First-principles data

[GGA-PBEsol] In3GaN4 (0 1 0) (#8), 3.4-Å-thick slab: electron affinity χ = 4.2 eV
[DFT-LDA] MoSSe (#62), V(S)× defect, supercell size: 24 atoms, reference: pure elements (remark: doubtful: it includes the strain energy of another functional's geometry): E_f = 3.6 eV
[r2SCAN meta-GGA] lautite (CuAsS) (Pnma), (001) surface, 8.0 Å film: DOS within ~0.2 eV of E_F = 0.527 states/eV per atom
[PET-OMat-S (machine-learned potential)] SnSiO4 (#113), Bi(Sn) defect, 1/4 substitution: substitution energy = 3.2 eV
[GGA-PBE] Mg5S3Te2 (I-4m2), (100) surface, 4.3 Å film: theoretical smallest valence-to-conduction band gap at the same k-point = 1.810 eV
[GGA-PBE] YCo2B2 (1 0 1) (#139), 10.0-Å-thick slab: mean NN distance = 2.134 Å, film thickness t from the outermost nuclear positions = 8.661 Å, minimum atomic pair distance r_min = 1.904 Å
[r2SCAN+SOC] LaBC (#107) (remark: doubtful: it includes the strain energy of another functional's geometry): mixing enthalpy with respect to I4/mmm LaC2 and I4/mmm LaB2 = -39.25 meV atom⁻¹
[PW91] Ti2HfCN2 (#156), V(Hf)× defect, supercell size: 24 atoms, reference: pure elements (remark: doubtful: it includes the strain energy of another functional's geometry): E_f = 4.6 eV
[GGA-PBE] Hf2ZrCN2 (P-3m1), (10-10) surface, 8.4 Å film: mean NN distance = 2.142 Å, film thickness t from the outermost nuclear positions = 7.090 Å, minimum atomic pair distance r_min = 2.030 Å
[HSE06@PBE] AlGaN2 (#156): theoretical bandgap energy = 4.2 eV
[GGA-PBE] Mn2Al2PbGe (P4mm): DOS within ~0.4 eV of E_F = 0.510 states/eV per atom, electron spin polarization in an energy window around E_F = -31.22 %, largest local spin magnetic moment μ_spin = 2.105 μ_B
[GGA-PBE] hafnium titanate (1 0 0) (#113), 7.0-Å-thick slab: ionisation energy = 7.7 eV
[r2SCAN meta-GGA] CsRb3 (Fm-3m): DOS within ~0.2 eV of E_F = 0.881 states/eV per atom, mean magnitude of the group velocity on the Fermi surface = 5.816 10⁵ m/s
[GGA-PBE] Ni3Cu3Al2 (11-20) (#166), 4.1-Å-thick slab: mean NN distance = 2.436 Å, film thickness t from the outermost nuclear positions = 2.195 Å, minimum atomic pair distance r_min = 2.388 Å
[GGA-PBEsol] Cu2ZnSnS2Se2 (#42), S(i)× defect, supercell size: 32 atoms, reference: pure elements: E_f = 1.7 eV
[SevenNet-l3i5 (machine-learned potential)] MoWPt4NiSi5 (#6): Hill shear modulus = 46.78 GPa, isotropic Young's modulus in the Voigt–Reuss–Hill (VRH) scheme = 129.7 GPa, Γ-point frequency of the computational cell's topmost phonon branch = 394.7 cm⁻¹, mixing enthalpy with respect to Pm Mo2Pt4NiSi5 and Pm W2Pt4NiSi5 = -6.976 meV atom⁻¹, isotropic Poisson ratio (VRH) = 0.386, speed of sound (longitudinal, polycrystalline) = 4.628 km/s